clean anatase TiO2(101), surface O atom (bonded to 2 Ti, and to Hf of the adsorbate; level with the adsorbate-free surface's top heavy atom; one of 2 alike) beside intact adsorbed HfCl4, surface coverage 0.86 nm⁻² by r²SCAN on r²SCAN+rVV10 geometries -> Q_Bader of O (ground state) -1.20 e, O Bader charge (core-hole state, incl. hole charge) -0.77 e
hydroxylated monoclinic HfO2 (001) facet with 7.6 μ-OH groups per nm², surface O atom (bonded to 2 Hf, and to Si of the adsorbate; accepting an H bond from O; 0.2 Å below the adsorbate-free surface's top heavy atom) beside intact adsorbed SiF4, surface coverage 0.95 nm⁻² by r²SCAN on r²SCAN+rVV10 geometries -> Q_Bader of O (ground state) -1.45 e, O Bader charge (core-hole state, incl. hole charge) -0.86 e